| compound | system | theory | remark | result |
|---|---|---|---|---|
| the gas-phase oxidative addition Rh(Me-amd)(CO)2 + GeH4 → RhH(Me-amd)(GeH3)(CO)2 | Me-amd: N,N'-dimethylacetamidinate | r2SCAN-D4//ωB97X-D3(BJ) | the same calculation in ωB97M-V missed its lab check on transition metals' reaction enthalpies | reaction enthalpy at 298 K -17.7 kJ/mol |
| gas-phase proton-transfer reaction Ta(CH₃O)₃Cl₂ + CH₃OH → Ta(CH₃O)₄Cl + HCl | - | PW6B95-D3(BJ)//ωB97X-D3(BJ) | the same calculation in ωB97M-V missed its lab check on transition metals' reaction enthalpies | reaction enthalpy at 298 K 9.2 kJ/mol |
| the gas-phase ligand exchange MoO2(C2H5)Cl + Zn(C2H5)2 → MoO2(C2H5)2 + Zn(C2H5)Cl | - | PBE0-D3(BJ)//ωB97X-D3(BJ) | not checked against measurements | reaction enthalpy at 298 K -28.1 kJ/mol |
| bimolecular gas-phase addition step HF + MoOCl₄ → Mo(OH)Cl₄F | - | CCSD(T)//ωB97X-D3(BJ) | not checked against measurements | reaction enthalpy at 298 K 87.4 kJ/mol |
| vapor-phase ligand metathesis of PtCl₂(CO)₂ with GeH₄ giving PtHCl(CO)₂ and GeH₃Cl | - | PBE0-D3(BJ)//ωB97X-D3(BJ) | not checked against measurements | reaction enthalpy at 298 K -41.1 kJ/mol |
| gas-phase ligand exchange TiCpCl3 + Zn(C2H5)2 → Ti(C2H5)CpCl2 + Zn(C2H5)Cl | - | PBE0-D3(BJ)//ωB97X-D3(BJ) | not checked against measurements | reaction enthalpy at 298 K -9.8 kJ/mol |
| vapor-phase ligand metathesis of SnH₂Cl₂ with SiH₄ giving SnH₃Cl and SiH₃Cl | - | r2SCAN-D4//ωB97X-D3(BJ) | not checked against measurements | reaction enthalpy at 298 K -1.3 kJ/mol |
| gas-phase abstraction TaH3Cp2 + Br → TaH2Cp2 + HBr | - | PBE0-D3(BJ)//ωB97X-D3(BJ) | the same calculation in ωB97M-V missed its lab check on transition metals' reaction enthalpies; strong spin-orbit coupling is left out | reaction enthalpy at 298 K -102.2 kJ/mol |
| gas-phase reaction Mo(cyclo[CH2CHCHCHCHCHCH])(CO)2 + Si(OH)3(Si(OH)3) → Mo(cyclo[CH2CHCHCHCHCHCH])(Si(OH)3)2(CO)2 | second reactant: a molecular model of an oxygen vacancy, which is an Si-Si bond; surface modeled: silica | ωB97M-V//ωB97X-D3(BJ) | not checked against measurements | reaction enthalpy at 298 K -171.8 kJ/mol; Gibbs energy of reaction at 100 °C and 1 bar -86.1 kJ/mol; Gibbs energy of reaction at 200 °C and 1 bar -63.1 kJ/mol; Gibbs energy of reaction at 300 °C and 1 bar -40.3 kJ/mol; Gibbs energy of reaction at 400 °C and 1 bar -17.6 kJ/mol |
| the gas-phase insertion Ti(CH3)2Cp2 + SiCl2 → Ti(SiCl2CH3)(CH3)Cp2 | - | PW6B95-D3(BJ)//ωB97X-D3(BJ) | the same calculation in ωB97M-V missed its lab check on transition metals' reaction enthalpies | reaction enthalpy at 298 K -245.7 kJ/mol |
| the gas-phase ligand exchange Mo(CH2CHCH2)Cp(CO)2 + AlH(CH3)2 → MoHCp(CO)2 + Al(CH2CHCH2)(CH3)2 | - | ωB97M-V//ωB97X-D3(BJ) | not checked against measurements | reaction enthalpy at 298 K 127.1 kJ/mol; Gibbs energy of reaction at 100 °C and 1 bar 116.7 kJ/mol; Gibbs energy of reaction at 200 °C and 1 bar 113.5 kJ/mol; Gibbs energy of reaction at 300 °C and 1 bar 110.2 kJ/mol; Gibbs energy of reaction at 400 °C and 1 bar 106.8 kJ/mol |
| vapor-phase ligand metathesis of MoH(O)₂I with SiH₄ giving MoH₂(O)₂ and SiH₃I | - | CCSD(T)//ωB97X-D3(BJ) | not checked against measurements | reaction enthalpy at 298 K 83.6 kJ/mol |